Task: estimate the DFT (PBEsol) result for Pt2W2NbSi6 (space group Cm, #8).
Answer: formation energy -0.35 eV/atom

Task: estimate the PET-OMat-S (machine-learned potential) result for an Au(In) center in wurtzite InAs (space group P63mc, #186) (on 1 of 18 sublattice sites).
Answer: substitution energy 1.39 eV

Task: estimate the DFT (r2SCAN) result for a S(Pb) (q = 0) center (next to 6 Se) in Pb6SSe4Te (space group P1, #1) (36 atoms/cell).
Answer: net spin moment of the cell 2 μB and largest spin moment on one atom 0.598 μB

Task: estimate the hybrid DFT (HSE06) result for H substituting for N in CrNbCN (space group P4/mmm) (1 in 8).
Answer: density of states within about 0.4 eV of the Fermi level 0.251 states/eV per atom, net spin moment of the cell 0.001 μB and largest spin moment on one atom 2.928 μB